DFT results

GGA-PBEsol gives the (11$\bar{2}$0) TlTaF$_6$ surface (R$\bar{3}$m) (3.9 Å film) a specific surface energy of 0.07 J/m2. GGA-PBEsol gives the (001) surface of Ta2WC3 (I4/mmm) (19.8 Å film) a specific surface energy of 1.52 J/m2. PET-MAD-S 1.6+D3(BJ) (machine-learned potential) gives the (11$\bar{2}$0) ordered MgS$_{0.5}$Te$_{0.5}$ surface (R3m) (8.5 Å film) a specific surface energy of 0.49 J/m2. GGA-PBEsol predicts that the (100) Be$_4$B surface (P4/nmm) (10.0 Å film) has a specific surface energy of 2.21 J/m2. r2SCAN+SOC gives the (11$\bar{2}$0) Mg$_4$Pt$_2$GaSi surface (P$\bar{6}$m2) (4.3 Å film) (remark: doubtful: it includes the strain energy of another functional's geometry) a specific surface energy of 1.18 J/m2. DFT-LDA predicts that the (10-10) surface of AuCuSn2 (P-3m1) (3.7 Å film) (remark: doubtful: it includes the strain energy of another functional's geometry) has a specific surface energy of 0.92 J/m2. PET-OMat-S (machine-learned potential) predicts that the (010) In$_4$AlP$_2$Sb$_3$ surface (Imm2) (8.8 Å film) has a specific surface energy of 0.43 J/m2. SevenNet-0 (machine-learned potential) gives the (11$\bar{2}$0) CuZnTe$_2$ surface (P3m1) (8.3 Å film) a specific surface energy of 0.22 J/m2.